AlSbO3 (Pm-3m, No. 221); r2SCAN; E_form: -1.98 eV/atom
InGaO3 II; PBEsol; hole effective mass m_h* harmonically averaged over directions: 1.549 mₑ
Al4SbAs3 (P3m1, No. 156); r2SCAN; cell volume per atom: 24.5 Å³ per atom
NaLiSe2 (P63/mmc, No. 194); r2SCAN (remark: doubtful: it includes the strain energy of another functional's geometry); E_form: -0.96 eV/atom
InTe, freestanding sheet, bilayer, parallel stacking, Te over Te; r2SCAN+rVV10; ionization potential: 5.44 eV
Al2InGaP2As2 (P3m1), 3 + 3 superlattice; PBE; electron effective mass m*: 0.11 mₑ
CaMgAsI (Pmm2, No. 25); PBEsol; cell volume per atom: 35.7 Å³ per atom
Hf2CoP (P21/m, No. 11); PBE; E_form: -0.94 eV/atom
BaSrTaSnO6 (P4mm), 1 + 1 superlattice; r2SCAN; calculated band gap E_g: 0.00 eV
HfZrS2SeTe (Cm, No. 8), 1/1 superlattice; r2SCAN; mean density of states in a window of roughly ±0.4 eV centred on E_F: 0.156 states/eV per atom
Cd2ZnHgS2Se2 (R3m, No. 160), 2/2 superlattice; AM05; cell volume per atom: 25.9 Å³ per atom
Ga2Al2Se3S3 (P1, No. 1), 1/1 superlattice; WC (remark: doubtful: it includes the strain energy of another functional's geometry); E_form: -0.80 eV/atom
CdBr2, freestanding sheet, bilayer, one layer rotated by 180°, Br directly above Br; PBE+D3(BJ); ionization potential: 7.19 eV
HfZrTaNbSe8 (Pm, No. 6), 2/2 superlattice; rev-vdW-DF2; mean density of states in a window of roughly ±0.4 eV centred on E_F: 0.436 states/eV per atom
In2AsP (P-4m2); PBE; cell volume per atom: 28.0 Å³ per atom
Cs2Ca2Br3Cl3 (P-3m1, No. 164), 2/2 superlattice; BLYP; hole effective mass m_h* harmonically averaged over directions: 1.372 mₑ